Calculated properties

Task: estimate the r²SCAN result for DyPd2Sn in #225.
Answer: formation energy -0.9 eV/atom

Task: estimate the r²SCAN result for SrMg4Zn in #51.
Answer: interband ε2 (0.5 eV) 52, interband ε2 (0.75 eV) 36, interband ε2 (1 eV) 39, interband ε2 (1.25 eV) 42, interband ε2 (1.5 eV) 38 and interband ε2 (2 eV) 20

Q: What does r²SCAN give for V6PtAu in Pm-3?
A: The plasma frequency is 2.50 eV, the rms Fermi velocity is 1.99 ×10⁵ m/s and the resistivity times mean free path is 17.3 ×10⁻¹⁶ Ω m².

Task: estimate the r²SCAN result for NbCoGa in #194.
Answer: unscreened plasma energy of free electrons 3.79 eV, lowest plasmon 19.57 eV, plasmonic quality −ε1/ε2 at 633 nm 0.03, sunlight absorbed by an opaque piece 40 %, daylight through a 10 nm film 18 % and mean interband ε2 from 800 to 2500 nm 39

Task: estimate the r²SCAN result for Ba2NiAuN in #123.
Answer: elastic constant (C11) 103 GPa, elastic constant (C12) 32.4 GPa, elastic constant (C13) 29.4 GPa, elastic constant (C33) 195 GPa, elastic constant (C44) 20.1 GPa and elastic constant (C66) 20.4 GPa

Task: estimate the HSE result for BaEu2Ti2O7 in #139.
Answer: calculated band gap 0.6 eV

Q: What does r²SCAN give for Ti2NiGa3 in Pmm2?
A: The mean Bader charge (Ti) is 1.23 e, the mean Bader charge (Ni) is -0.75 e and the mean Bader charge (Ga) is -0.57 e.

Task: estimate the r²SCAN result for FeNi5Ir2 in Pbam.
Answer: field gradient Vzz (Fe) 3.61 ×10²¹ V/m² and field gradient's asymmetry (Fe) 0.20

Q: What does r²SCAN give for Na2AsH in #107?
A: The gap slope with pressure is 106 meV/GPa, the calculated gap slope with log volume is -2.22 eV, the calculated least direct gap slope with log volume is -2.22 eV and the hydrostatic bulk modulus is 21.0 GPa.

Task: estimate the r²SCAN+rVV10 result for Rb2HfCl4F2 in #12.
Answer: quadrupole coupling size (Hf) 3194 MHz, highest NQR line (Hf) 684 MHz, field gradient Vzz (Cl) 6.55 ×10²¹ V/m², field gradient's asymmetry (Cl) 0.42, quadrupole coupling size (Cl) 12.9 MHz and highest NQR line (Cl) 6.65 MHz

Q: What does r²SCAN+rVV10 give for C6H9N3O5S in #9?
A: The elastic constant (C11) is 27.2 GPa, the elastic constant (C12) is 19.1 GPa, the elastic constant (C13) is 17.6 GPa, the elastic constant (C22) is 40.6 GPa, the elastic constant (C23) is 20.7 GPa and the elastic constant (C33) is 22.3 GPa.

Task: estimate the r²SCAN result for TiTa3Cr8 in #156.
Answer: resistivity times mean free path along worst axis 17.3 ×10⁻¹⁶ Ω m²

Task: estimate the r²SCAN result for MnAs2 in C2/m.
Answer: states at the Fermi level 0.34 per eV per atom

Q: What does r²SCAN + SOC give for C11H6ClO3P in #2?
A: The valence spin splitting is 0.00 meV, the valence spin splitting coefficient α is 0.00 eV Å, the conduction spin splitting is 0.00 meV and the conduction spin splitting coefficient α is 0.00 eV Å.

Task: estimate the r²SCAN result for Rh3InGa2 in #123.
Answer: volume 15 Å³/atom

Task: estimate the r²SCAN result for Pd7SbP2 in I4/mmm.
Answer: states at the Fermi level per eV per atom of its element (Pd 4d) 0.37, states at the Fermi level per eV per atom of its element (Sb 5s) 0.13, states at the Fermi level per eV per atom of its element (Sb 5p) 0.50 and states at the Fermi level per eV per atom of its element (P 3p) 0.51

Task: estimate the r²SCAN+U shifted to the HSE06 gap result for TiVO4 in #6.
Answer: refractive index at 589 nm (at 17° from c) 2.32, refractive index at 589 nm (along b) 2.41 and refractive index at 589 nm (at 16° from a) 2.53

Q: What does r²SCAN+rVV10 shifted to the HSE06 gap give for Na2CaThSe4 in #10?
A: The calculated onset above band gap is 0.73 eV, the onset of direct absorption at 10 per μm is 3.64 eV, the direct absorption at 589 nm is 0.00 per μm and the efficiency of an ideal solar cell 0.5 μm thick by direct absorption is 2.2 %.

Task: estimate the r²SCAN+U result for Fe3VSb2(PO4)6 in P1.
Answer: electrons per atom (filled shells, Sb 5p) 1.3, band centre from the valence band top (filled shells, Sb 5p) -5.68 eV, electrons per atom (filled shells, P 3p) 1.0, band centre from the valence band top (filled shells, P 3p) -6.56 eV, electrons per atom (filled shells, O 2p) 5.1 and band centre from the valence band top (filled shells, O 2p) -4.48 eV

Q: What does r²SCAN+rVV10 give for RbAuSe in Cmcm?
A: The electrons per atom (filled shells, Rb 4p) is 6.0, the band centre from the valence band top (filled shells, Rb 4p) is -11.11 eV, the electrons per atom (filled shells, Au 5d) is 9.6, the band centre from the valence band top (filled shells, Au 5d) is -3.38 eV, the electrons per atom (filled shells, Se 4p) is 4.9 and the band centre from the valence band top (filled shells, Se 4p) is -2.41 eV.

Q: What does r²SCAN give for Hf5VN6 in #12?
A: The magnetic moment is 0.0 μB/atom.

Q: What does r²SCAN give for Hf2Ga2Al3 in #12?
A: The mean Bader charge (Hf) is 1.21 e, the mean Bader charge (Ga) is -1.60 e and the mean Bader charge (Al) is 0.26 e.

Q: What does r²SCAN give for RuPtGa2 in P4/mmm?
A: The shear modulus is 65.8 GPa, the Young's modulus is 179 GPa, the Poisson ratio is 0.36, the density is 12.9 g/cm³, the hydrostatic bulk modulus is 213 GPa and the universal anisotropy index is 0.37.

Task: estimate the r²SCAN result for RbH2PO3S in #8.
Answer: r2SCAN gap without the coupling 5.20 eV